Calculated properties

Formula & Method & Remark & Shortest distance to an Al atom at the most stable adsorption site [Å] & z$_{ad}$ − z$_{top}$(clean) at the lowest-energy site [Å] & abs(m$_s$) of the adatom from Hirshfeld partitioning, lowest-energy adsorption site [μB] \\
\hline
isolated Al adatom on Al(111) with 0.25 ML of Ni substituted into the surface layer & r2SCAN+rVV10 & a lower site may have been missed; the adatom is metastable, as it's lower once it enters or rearranges the surface; the adatom is partly embedded, or the surface buckles under it; the clean slab's structure differs between functionals; the added element's arrangement is assumed & 2.53 & 1.59 & 0.00 \\